Calculations on In2Ga2AlAs5 (I-4m2, tetragonal) with GGA-PBEsol yield a Debye temperature (elastic) of 293.3 K.
With GGA-PBEsol, we obtain for In2GaPAs2 (P3m1, trigonal) a bulk modulus B_0 of 62 GPa.
Calculations on Sr4SSe3 (Cmmm, orthorhombic) with r²SCAN yield a static ε_r of 10.6.
Calculations on CaCu4P2 (R-3m, rhombohedral) with PET-OMAD-S (machine-learned potential) yield an elastic constant C44 of 28.53 GPa, a Poisson's ratio (Hill) of 0.362, a longitudinal sound speed in the polycrystalline material of 4.818 km/s, a shear sound speed (polycrystalline) of 2.242 km/s and a Debye temperature (elastic) of 309.7 K.
Calculations on TiTa2C2 (Immm, orthorhombic) with GGA-PBEsol yield a volume per atom of 12.5 Å³/atom.
With GGA-PBEsol, we obtain for MoIr3 (P63/mmc) (+1.5% biaxial strain in the (0001) plane) a density of states within about 0.2 eV of the Fermi energy of 0.605 states/eV per atom, an E(ε) − E(0) of 13.73 meV/atom and an average in-plane stress (tensile positive) of 10.12 GPa.
Calculations on MgHg3Te4 (P-43m, cubic) with PET-OMAD-S (machine-learned potential) yield a longitudinal sound speed in the polycrystalline material of 2.616 km/s, a shear sound speed (polycrystalline) of 1.084 km/s and a Debye temperature (elastic) of 112.4 K.
Calculations on In2Ga2AlP5 (I-4m2, tetragonal) with DFT-LDA (remark: doubtful: it includes the strain energy of another functional's geometry) yield a heat of formation of -0.36 eV/atom.
With GGA-PBEsol, we obtain for Ag2HgBr2I2 (P1) (-0.75% biaxial strain in the (010) plane) a frequency of the lowest Γ-point optical mode (negative values denote imaginary frequencies) of 24.72 1/cm.
Calculations on Sr5N2S2 (C2/m, monoclinic) with GGA-PBEsol yield a bulk modulus B_0 of 53 GPa.
With r²SCAN, we obtain for K2MgSiS4 (I-42m) an average electron effective mass of 0.61 m_e.
With LDA (VWN), we obtain for rock salt TaC (Fm-3m, cubic) (-1.5% biaxial strain in the (110) plane) a density of states within about 0.2 eV of the Fermi energy of 0.311 states/eV per atom and a mean Fermi velocity ⟨v_F⟩ of 9.444 10⁵ m/s.
With HSE, we obtain for LaNiAuGa (R3m, rhombohedral) a heat of formation of -0.59 eV/atom.
Calculations on CaZn3O4 (R3m, rhombohedral) with rMGGAC yield a calculated E_g (direct) of 1.542 eV.
Calculations on Ti3ZnAl2 (P4/mmm, tetragonal) with r²SCAN yield a cell parameter a of 2.801 Å, a unit-cell parameter c of 12.04 Å, a volumetric mass density of 4.623 g/cm³, a nearest-neighbor distance averaged over all atoms of 2.791 Å and an average nearest-neighbor distance around Al (CN = 12) of 2.826 Å.
Calculations on Sc6CuAuIn4 (I4/mmm, tetragonal) (+3% biaxial strain in the (001) plane, other dimensions held) with MACE-MPA-0 (machine-learned potential) yield a frequency of the lowest Γ-point optical mode (negative values denote imaginary frequencies) of -30.52 1/cm.
Calculations on C54 TiGe2 (+0.5% biaxial strain in the (001) plane) with r²SCAN yield a frequency of the lowest Γ-point optical mode (negative values denote imaginary frequencies) of 94.43 1/cm.
With GGA-PBEsol, we obtain for CuIn2PSe2 (I-4m2, tetragonal) (at 2 GPa) a volume per atom of 23.8 Å³/atom.
With GGA-PBEsol, we obtain for Zr2MoC2N (P-3m1, trigonal) a frequency of the lowest Γ-point optical mode (negative values denote imaginary frequencies) of 145.1 1/cm.
Calculations on Rh2In3 (P-3m1) with GGA-PBEsol yield a resistivity ρ at 300 K of 14.9 μΩ cm.
Calculations on Pb4Br4I3Cl (Cm) with HSE (remark: doubtful: it includes the strain energy of another functional's geometry) yield a heat of formation of -0.97 eV/atom.
Calculations on Ag2HgSnS2TeSe (Cm) with GGA-PBEsol yield a volume per atom of 26.8 Å³/atom.
With HSE, we obtain for Al2B (P-3m1) a heat of formation of 0.01 eV/atom.
Calculations on CdSiF6 (R-3, rhombohedral) (on the lattice of HgSiF6) with HLE16 yield an average electronic part of the relative permittivity of 1.847, a static refractive index n(0) averaged over directions of 1.359 and a Δn (n_e − n_o) of 0.009.